DFT results

vdW-DF-cx predicts that ScCoP (Pnma) has an electronic DOS in a window of about ±0.4 eV centered on the Fermi energy of 0.704 states/eV per atom. N12 gives orthorhombic MnNiGe an electronic DOS in a window of about ±0.4 eV centered on the Fermi energy of 0.571 states/eV per atom, a spin polarisation of the electronic states near the Fermi level of -43.37 % and a max. atomic spin moment ms of 2.920 μB. DFT (r2SCAN) predicts that a (001)-oriented NbAu₂ surface (Cmcm) (12.0 Å film) has a surface formation energy of 1.1 J m-2. hybrid DFT (HSE06) predicts that PdNi₂Al₃ (P4/mmm) has a calculated band-gap energy of 0.0 eV. hybrid DFT (HSE06) gives a (001)-oriented YWN₃ surface (C2/c) (8.7 Å film) a CBM depth below vacuum of 3.6 eV. PET-OMat-S (machine-learned potential) gives Ca₂Mn₃FeC₄ (C2) a ΔHf of -0.2 eV per atom. TM gives In substituting for Au (next to 6 Au and 6 Pd) in Pd2Au7 (P-31m) (1 in 21) (remark: doubtful: it includes the strain energy of another functional's geometry) an energy of substitution of -1.2 eV. hybrid DFT (HSE06) gives Cu substituting for Zn (CuZn) in Rb₃ZnH₅ (I4/mcm) (1 in 4) (remark: doubtful: the cell's symmetry or starting geometry may have kept it from a lower structure) a calculated maximum gap around the Fermi energy of 2.732 eV and a calculated HOMO-LUMO energy gap ΔEHL of 1.485 eV. DFT (r2SCAN) gives Ga substituting for Cu (GaCu) (site 3 of 3) in Pt₂Cu₅Zn (Pbam) (1 in 20) (remark: doubtful: it includes the strain energy of another functional's geometry) an energy of substitution of -0.8 eV. r2SCAN+rVV10 predicts that Ta substituting for Fe (TaFe) in FeGa₃ (iron trigallide) (P4₂/mnm) (1 in 8) (remark: doubtful) has an energy of substitution of 1.7 eV. DFT (PBEsol) gives MnCu3Fe2Ge6 (C2/m) an electronic DOS in a window of about ±0.4 eV centered on the Fermi energy of 0.618 states/eV per atom, a spin polarisation of the electronic states near the Fermi level of -3.96 %, a max. atomic spin moment ms of 1.639 μB and an enthalpy of mixing ΔH_mix from the Cmmm end members Mn₂FeGe₃ and Cu₂FeGe₃ of 6.212 meV atom⁻¹. DFT (LDA) predicts that a (100)-oriented Cu₂SiS₃ surface (Cmc2₁) (5.4 Å film) (remark: doubtful: it includes the strain energy of another functional's geometry) has a surface formation energy of 0.4 J m-2. r2SCAN+SOC predicts that Cu substituting for Ga (CuGa) in Mg₂Zn₃Ga₄ (Fmmm) (1 in 16) has an electronic DOS in a window of about ±0.4 eV centered on the Fermi energy of 0.307 states/eV per atom. hybrid DFT (HSE06) gives InGa₂Al₂N₅ (I4mm) an a of 3.016 Å, a c of 21.27 Å, a ρ_calc of 6.491 g/cm³, an average distance from each atom to its closest neighbor of 2.023 Å and a shortest interatomic distance d_min of 1.975 Å. hybrid DFT (HSE06) predicts that V₂WMoSi₈ (P2/m) has an electronic DOS in a window of about ±0.4 eV centered on the Fermi energy of 0.263 states/eV per atom. hybrid DFT (HSE06) gives Ba₂Sr₄N₃H₃ (C2/m) a Debye temperature (elastic) of 267.7 K. DFT (r2SCAN) gives Pt substituting for Co (next to 4 Mn and 8 Ni) in MnFeCo2Ni4 (P4/mmm) (1 in 8) an energy of substitution of -0.8 eV. PBE0@PBE gives a (112̄0)-oriented Ba₂TlPCl₂ surface (P6̄m2) (8.9 Å film) a valence band maximum below the vacuum level of 3.6 eV. DFT (r2SCAN) gives Fe substituting for Ga in B2 CoGa (Pm-3m) (1 in 16) an electronic DOS in a window of about ±0.4 eV centered on the Fermi energy of 0.487 states/eV per atom, a spin polarisation of the electronic states near the Fermi level of 17.36 %, a total spin moment ms of the cell of 11.64 μB and a max. atomic spin moment ms of 3.092 μB. HISS+SOC predicts that a (112̄0)-oriented MgHg₃S₃Se surface (R3m) (4.2 Å film) has a valence band maximum below the vacuum level of 6.5 eV. vdW-DF2 predicts that Mg2Mo3O8 (P63mc) (remark: doubtful: a label or description may not fit the structure that was computed) has an electronic DOS in a window of about ±0.4 eV centered on the Fermi energy of 0.069 states/eV per atom. HSE12s gives a (110)-oriented Mg₄MnPd₅ surface (P4/mmm) (8.5 Å film) (remark: not the ground state) a total magnetic moment per atom of 0.5 μB per atom. DFT (r2SCAN) predicts that a neutral Ti vacancy (next to 4 Cu, 2 Mo and 8 Ti) in Ti5MoCu2 (I4/mmm) (32-atom cell) has an average displacement of first-nearest-neighbor atoms away from the defect site of -0.150 Å and a largest host-atom relaxation distance of 0.612 Å. hybrid DFT (HSE06) gives a neutral Y-on-Sc antisite defect (YSc) in YScRhPt (P4mm) (32-atom cell, from the pure elements) (remark: doubtful: it includes the strain energy of another functional's geometry) a formation energy of 0.3 eV.